{"formula": "gas-phase reaction BF2(OH) → BF(OH) + F", "xc": "PBE0-D3(BJ)", "R(B-F_LG) in the reactant, LG = leaving group [Å]": 1.327, "summed Wiberg-Mayer bond order to the departing ligand": 0.94, "relaxed force constant of the dissociating bond [N/m]": 656, "Bader charge of the leaving ligand in the reactant [e]": -0.84, "vertical bond dissociation energy, electronic energy only [kJ mol⁻¹]": 696}